First-principles data

| crystal | space group | method | calculated VBM–CBM gap [eV] |
|---|---|---|---|
| K7ZrP4 | Pmn21 | r2SCAN+rVV10 | 0.0 |
| manganese technetium oxide (MnTc2O8) | #12 | DFT-HSE06 | 2.5 |
| Li2LaNpF8 | I-4 | DFT-HSE06 | 4.1 |
| barium nickel gold germanide (Ba2NiAu6Ge) | #166 | DFT-HSE06 | 0.0 |